First-principles data

Ce-alloyed polar Pca2₁ HfO$_{2}$ with Ce on 12.5% of cation sites, ε$_{xx}$ = ε$_{yy}$ = 0% referred to the polar phase's (111) plane, this phase's own lowest-energy orientation, one SQS realization, Hf$_{28}$Ce$_{4}$O$_{64}$ by LDA (remark: not checked against measurements) → shortest edge of the pseudocubic cell 5.037 Å, middle edge of the pseudocubic cell 5.066 Å, longest edge of the pseudocubic cell 5.214 Å
antipolar orthorhombic (Pbca) ZrO2 with Ca on 6.25% of the cation sites and Mo on 6.25% of the cation sites, stress-free, one quasi-random Zr28Ca2Mo2O64 cell by PBEsol (remark: not checked against measurements) → shortest edge of the pseudocubic cell 5.028 Å, middle edge of the pseudocubic cell 5.082 Å, longest edge of the pseudocubic cell 5.243 Å
tetragonal (P42/nmc) phase of Hf$_{0.5}$Zr$_{0.5}$O$_{2}$ with cation-site Al on 6.25% of cation sites and anion-site F on 3.12% of anion sites, 0 GPa, Hf$_{15}$Zr$_{15}$Al$_{2}$O$_{62}$F$_{2}$ quasirandom supercell, single configuration by LDA (remark: not checked against measurements) → shortest edge of the pseudocubic cell 5.005 Å, middle edge of the pseudocubic cell 5.009 Å, longest edge of the pseudocubic cell 5.120 Å
centrosymmetric orthorhombic (Pbcn) ZrO$_{2}$ with Sc dopants on 12.5% and W dopants on 6.25% of the metal sites, 0 GPa, Zr$_{26}$Sc$_{4}$W$_{2}$O$_{64}$ quasirandom supercell, single configuration by r2SCAN (remark: not checked against measurements) → shortest edge of the pseudocubic cell 4.956 Å, middle edge of the pseudocubic cell 5.220 Å, longest edge of the pseudocubic cell 5.723 Å
Lu-doped antipolar orthorhombic Pbca ZrO$_{2}$ with 6.25% Lu on the cation sites and 1.56% charge-compensating O vacancies on the O sites, ε$_{xx}$ = ε$_{yy}$ = +2% referred to the polar phase's (111) plane, this phase's own lowest-energy orientation, one SQS realization, Zr$_{30}$Lu$_{2}$O$_{63}$ by PBEsol (remark: not checked against measurements) → shortest edge of the pseudocubic cell 5.083 Å, middle edge of the pseudocubic cell 5.136 Å, longest edge of the pseudocubic cell 5.289 Å
tetragonal P42/nmc HfO$_{2}$ with Mg and Ta substituting 3.12% and 6.25% of the cations, respectively, 0 GPa, Hf$_{29}$Ta$_{2}$MgO$_{64}$ quasirandom supercell, single configuration by LDA (remark: not checked against measurements) → shortest edge of the pseudocubic cell 5.000 Å, middle edge of the pseudocubic cell 5.003 Å, longest edge of the pseudocubic cell 5.110 Å
antipolar Pbca phase of Hf$_{0.5}$Zr$_{0.5}$O$_{2}$ with 12.5% Ti substitution on the cation sublattice, ε$_{xx}$ = ε$_{yy}$ = -2% referred to the polar phase's (111) plane, this phase's own lowest-energy orientation, one SQS realization, Hf$_{14}$Zr$_{14}$Ti$_{4}$O$_{64}$ by LDA (remark: not checked against measurements) → shortest edge of the pseudocubic cell 4.896 Å, middle edge of the pseudocubic cell 4.948 Å, longest edge of the pseudocubic cell 5.124 Å
tetragonal (P42/nmc) phase of Hf$_{0.5}$Zr$_{0.5}$O$_{2}$ with cation-site Sc on 6.25% of cation sites and anion-site H on 3.12% of anion sites, 0 GPa, Hf$_{15}$Zr$_{15}$Sc$_{2}$O$_{62}$H$_{2}$ quasirandom supercell, single configuration by HSE06 (remark: not checked against measurements) → shortest edge of the pseudocubic cell 5.062 Å, middle edge of the pseudocubic cell 5.062 Å, longest edge of the pseudocubic cell 5.184 Å